Relaxed structures from a DFT study of Ir on Ti's site in TiO2 (P42/mnm)

They can include metastable forms, forms that only their symmetry keeps from distorting, and reference structures, such as a clean host or a free molecule. Many lattices were held, and may come from another functional. Learned potentials proposed many of the starting structures, and made any amorphous part.

A supercell with the defect (1 Ir, 96 O and 47 Ti atoms, charge -1), relaxed in r2SCAN:
144
Lattice="0 9.1924 8.8595 9.1924 0 -8.8595 0 9.1924 -8.8595" pbc="T T T"
O 7.79 7.79 -14.771
Ti 9.191 9.189 -14.826
O 8.297 5.5 -13.293
O 5.5 8.298 -13.293
O 8.292 10.091 -13.285
Ti 6.902 11.485 -13.284
Ti 9.181 4.583 -11.812
O 7.792 7.792 -11.81
Ti 4.583 9.183 -11.812
O 5.994 10.591 -11.811
O 7.793 12.39 -11.811
O 8.291 5.496 -10.335
Ti 6.895 6.894 -10.338
O 5.496 8.291 -10.335
O 3.702 10.087 -10.338
O 8.292 10.091 -10.334
Ti 6.905 11.482 -10.347
O 5.495 12.888 -10.334
O 8.298 14.683 -10.338
O 7.788 3.201 -8.859
Ti 4.596 4.596 -8.858
O 5.995 5.995 -8.86
O 3.201 7.788 -8.858
O 7.792 7.792 -8.859
Ti 4.611 9.199 -8.859
O 5.993 10.589 -8.861
O 7.794 12.39 -8.86
Ti 9.182 13.773 -8.858
Ti 6.882 2.305 -7.394
O 5.488 3.703 -7.381
O 3.704 5.488 -7.38
O 8.291 5.496 -7.384
Ti 2.306 6.879 -7.388
Ti 6.894 6.894 -7.381
O 5.496 8.291 -7.383
O 3.701 10.086 -7.381
O 8.292 10.092 -7.385
Ti 2.297 11.489 -7.382
Ti 6.901 11.478 -7.375
O 5.495 12.888 -7.385
O 8.297 14.682 -7.381
Ti 6.891 16.085 -7.385
O 8.249 0.942 -7.323
O 0.943 8.248 -7.324
O 5.979 1.408 -5.896
O 3.196 3.195 -5.904
O 7.783 3.213 -5.896
Ti 4.598 4.594 -5.896
Ti 9.179 4.581 -5.905
O 1.408 5.978 -5.895
O 5.997 5.996 -5.904
O 3.213 7.782 -5.895
O 7.792 7.793 -5.909
Ti 4.579 9.18 -5.906
O 1.401 10.593 -5.911
O 5.993 10.591 -5.909
O 3.199 12.391 -5.897
O 7.792 12.39 -5.91
Ti 4.594 13.785 -5.912
O 5.992 15.184 -5.898
Ti 2.297 2.298 -4.42
O 5.495 3.697 -4.428
O 3.698 5.494 -4.428
O 8.298 5.5 -4.427
Ti 2.293 6.897 -4.419
Ti 6.895 6.897 -4.425
O 0.9 8.291 -4.425
O 5.5 8.298 -4.426
O 3.691 10.085 -4.433
O 8.292 10.093 -4.434
Ti 2.294 11.488 -4.432
Ti 6.899 11.484 -4.437
O 0.893 12.884 -4.432
O 5.494 12.89 -4.432
O 3.698 14.686 -4.432
Ti 6.891 16.087 -4.435
O 3.2 3.2 -2.962
O 1.4 5.993 -2.95
O 5.993 5.993 -2.962
O 3.198 7.792 -2.95
Ti -0.001 9.19 -2.984
Ti 4.61 9.204 -2.953
O 1.399 10.59 -2.951
O 5.978 10.601 -2.964
O 3.195 12.388 -2.955
O 7.783 12.406 -2.964
Ti 0.013 13.806 -2.952
Ti 4.593 13.789 -2.964
O 1.409 15.171 -2.963
O 5.996 15.188 -2.955
O 3.214 16.976 -2.963
Ti 4.599 4.598 -2.947
O 7.791 7.791 -2.949
Ti 2.302 2.301 -1.47
O 0.895 3.701 -1.478
O 3.697 5.495 -1.475
Ti 2.29 6.903 -1.481
Ti 6.896 6.896 -1.475
O 0.9 8.291 -1.474
O 5.49 8.298 -1.478
O 3.695 10.092 -1.476
O 8.247 10.137 -1.536
Ti 2.297 11.491 -1.476
Ti 6.88 11.506 -1.469
O 0.9 12.887 -1.476
O 5.487 12.896 -1.479
O 3.704 14.681 -1.479
Ti 2.312 16.077 -1.462
O 0.944 17.44 -1.537
Ir 0 0 -0.001
O 1.418 1.417 -0.002
O 3.198 3.198 0.001
Ti 0.008 4.608 0.001
Ti 4.598 4.597 0
O 1.398 5.992 0
O 5.994 5.994 -0.001
O 3.198 7.793 0.001
O 7.775 7.775 0.001
Ti 0.001 9.191 0.002
Ti 4.581 9.183 0
O 1.4 10.592 0
O 5.99 10.596 -0.001
O 3.196 12.389 0
O 1.404 15.183 0
O 0.894 3.701 1.479
O 3.697 5.495 1.475
Ti 2.288 6.899 1.49
O 0.9 8.291 1.475
O 5.49 8.297 1.478
O 3.695 10.093 1.476
Ti 2.296 11.49 1.482
O 0.9 12.887 1.476
O 1.399 5.993 2.951
O 3.198 7.792 2.951
Ti 0.001 9.192 2.987
Ti 4.608 9.203 2.953
O 1.399 10.591 2.951
Ti 0.007 13.8 2.955
Ti 2.292 6.902 4.427
O 0.9 8.292 4.426
O 3.692 10.086 4.433
O 0.893 12.884 4.433
O 1.402 10.594 5.911
Ti 0.001 9.197 5.972
